{"formula": "Al(iPr-amd)(CH3)2 adsorbed on Al/Cu-terminated θ-CuAl2(101)", "case": "iPr-amd: N,N'-diisopropylacetamidinate", "xc": "detailed balance with unit sticking on rev-vdW-DF2", "remark": "this method missed its lab check on binding energies", "log10 k_des (s⁻¹) at 200 °C": 10.3, "log10 k_des (s⁻¹) at 300 °C": 12.0, "log10 k_des (s⁻¹) at 400 °C": 13.2}